Crystal	Space group	Case	Theory	Remark	Spin-up minus spin-down p occupation in the atom's PAW sphere [electrons]
monoclinic ZrO2	P21/c	Hf on Zr's site next to Mg on Zr's site, charge -1, spin 1/2, about C1 symmetry, nucleus: O with 1 Mg at 2.18 Å, 1 Zr at 2.20 Å and 1 Hf at 2.23 Å, with the most spin	HSE	this charge is never the stable one	0.690